Calculated properties

ScGaO₃ (C2/m, No. 12) | GGA-PBEsol | average electron effective mass 0.43 m₀
cubic perovskite rubidium manganese fluoride (Pm3̄m, No. 221), Ga_{Mn}, substitution level 1/8 | LDA+U | net magnetic moment of the simulation cell (spin only) 4.001 Bohr magnetons | maximum local spin moment 4.622 Bohr magnetons